First-principles data

| Compound | Symmetry | Case | Functional | Remark | Result |
|---|---|---|---|---|---|
| oxidative addition CoCl2(g) + CH3OH(g) → CoH(CH3O)Cl2(g) | - | - | PW6B95-D3(BJ)//ωB97X-D3(BJ) | the same calculation in ωB97M-V missed its lab check on transition metals' reaction enthalpies; a species has a lower, rearranged form; a species is a high-lying doublet, not what would really form | enthalpy change of the reaction at 298 K 219.6 kJ mol⁻¹ |
| SiF3-N(SiH3)2 Si3N4 model cluster at the second transition state of its Si-N bond hydrolysis in pure water | - | 6 further explicit waters, in pure water, associative path; at this point: H transfer | B3LYP-D4/C-PCM | - | Si-N bond distance (bond to the leaving group) 1.739 Å; absolute value of the imaginary frequency 199 cm⁻¹ |
| an O vacancy near the interface of Al-doped HfO2/SiO2 on Si(001) | - | 0.5 Å into the amorphous SiO2 from interface 2, the first interface of SiO2 with HfO2 | DFT-HSE06 | one site in one model; a metastable level; includes a wider rearrangement of the stack; this method missed its lab check | E(+2/+1) − EV, with EV of Si 0.74 eV |
| [Ru(C3H4N2)2(H2O)4]³⁺(aq) ⇌ [Ru(C3H4N2)2(OH)(H2O)3]²⁺(aq) + H⁺(aq) | - | ligand, in any protonation state: pyrazole | PBE0-D3(BJ)/SMD//B3LYP-D4 with no outer waters and a literature proton hydration energy | the same calculation in ωB97M-V/SMD missed its lab check; the method's mean absolute error on like measurements is 4.1 log units | pK_a at 25 °C -4.4 |
| the reaction HCl* → Cl* + H* on Si-terminated IrSi(011) (axes b < a < c) precovered with 12.7 F per nm² | - | 1.57 nm² cell | rev-vdW-DF2 | this method missed its lab check on clean surfaces' barriers; the surface itself rearranges; the layer rearranges into a lower form than its reference; the layer has a lower arrangement that the search missed; counts from the reactant's rearranged layer; the search may have missed a lower arrangement of the layer; may include a further rebuilding of the surface; the layer is metastable; only an estimate, as no saddle converged; the top lies below the separated reactants or products | forward barrier Ea,fwd, referenced to the adsorbed reactant -0.04 eV |
| Zn4 adsorbed on single-layer 1T-PtSe2 | - | lowest-energy structure lying parallel to the surface | r2SCAN+rVV10 | the flat form isn't level | shortest Zn-Zn bond length in the cluster 2.48 Å; shortest distance to a surface Se atom 2.69 Å; net Bader charge of the cluster 0.90 e; Hirshfeld-partitioned net spin moment on the supported cluster 0.0 μB; binding energy of the cluster to the surface, relative to the free cluster in the same frozen geometry (positive if bound) 1.84 eV |
| amorphous indium gallium oxide with an atomic In:Ga ratio of 1:5 | - | O atom (bonded to 1 In and 2 Ga; 2.76 Å from the defect) at an O vacancy holding one H (charge +1; as H on metal; the missing O was bonded to 1 In and 2 Ga; nearest metals Ga at 1.6 Å, In at 2.3 Å, Ga at 2.7 Å, Ga at 2.9 Å and Ga at 3.2 Å) | DFT-r2SCAN | not checked against measurements; a learned potential made the glass; includes a lasting rearrangement of the glass; without the cell's charged background, about 0.2 eV higher per unit of positive charge; with the core hole its sign may differ | initial-state chemical shift of the O 1s binding energy from its mean in the defect-free film -0.28 eV; initial-state O 1s core-level shift (CLS) from the same atom's binding energy in the pristine structure 0.00 eV |
| the reaction IrCp(CO)2* → Ir(CO)2* + (Cp)* on Ir(211) precovered with 7.7 O per nm² | - | 1.82 nm² cell | optB88-vdW//rev-vdW-DF2 | the same calculation in rev-vdW-DF2 missed its lab check on clean surfaces' barriers; the barrier may be too high, as the path starts above the reactants' lowest state; no saddle was found on the path; the clean surface's value is doubtful | difference in the proposed energy profile's maximum, precovered minus clean surface, with the gas phase as energy zero 3.07 eV |
| monoclinic HfO2 | - | W–vacancy complex (W_Hf–Va_O), charge +1, spin 1/2, on the O site with 4 Hf at a mean 2.20 Å, about C1 symmetry, nucleus: Hf with 6 O at 2.04 to 2.20 Å, 3.4 Å from the atom with the most spin | DFT-HSE06 | hardly checked against measurements for such a metal; the isotropic part lacks core polarization | principal component of A(¹⁷⁷Hf) with the smallest absolute value -19.6 MHz; ¹⁷⁷Hf A-tensor eigenvalue of intermediate magnitude -20.8 MHz; largest-magnitude principal value of the ¹⁷⁷Hf hyperfine tensor -25.8 MHz |
| RuSi | Pm-3m | Ag on the Ru site | optB86b-vdW on r2SCAN geometries | not checked against measurements; may not be converged with the cell's size | heat of solution of silver (references: bulk Ag and bulk Ru) 3.66 eV |
| α-Al2O3(0001) hydroxylated to 15.3 bridging OH/nm² | - | reaction O-AlMeCl* + N2O → O-AlCl(OMe)* + N2 (oxidant's insertion; following O-H* + AlMe2Cl → O-AlMeCl* + CH4; the grafted Al is bonded to one O and two OH of the surface), computational cell spanning 1.37 nm^2 | transition-state theory on r2SCAN+rVV10 | not checked against measurements | log10(r/s⁻¹) per free site from the gas at 1 Torr and 100 °C -14.5; log10(r/s⁻¹) per free site from the gas at 1 Torr and 200 °C -11.0; log10(r/s⁻¹) per free site from the gas at 1 Torr and 300 °C -8.7; log10(r/s⁻¹) per free site from the gas at 1 Torr and 400 °C -7.1; log10(k/s⁻¹) from the adsorbed state at 100 °C -9.5; log10(k/s⁻¹) from the adsorbed state at 200 °C -5.0 |
| AbA BcB-stacked Janus bilayer WSSe (S-W-Se/Se-W-S) | - | +2% equibiaxial strain, bottom-up stacking notation, uppercase anions | r2SCAN+rVV10 | not checked against measurements | VB edge position at Γ relative to E_vac on the upper side -5.722 eV; share of the VBM partial charge density in layer 1 from the bottom 44 %; share of the VBM partial charge density in layer 2 from the bottom 56 %; CBM at K vs. vacuum (top surface) -4.557 eV; layer 1 contribution to the CBM (layers counted from the bottom) 100 %; layer 2 contribution to the CBM (layers counted from the bottom) 0.00 % |